| compound | space group | system | theory | remark | σ$_p$(T = 300 K) for direct multiphonon capture of a hole at a defect of charge +2 [cm²] |
|---|---|---|---|---|---|
| tetragonal SrTiO3 | I4/mcm | Re on Ti's site, net spin 0 μB at charge +3 and 1 μB at charge +2 | r²SCAN + one-dimensional multiphonon theory with HSE06 coupling | the carrier changes its orbital on the way; depends on the cell's size; may include a distortion of the host itself; depends on where the coupling is taken; such values missed their lab check badly, and real capture can be far faster | 4.7e-19 |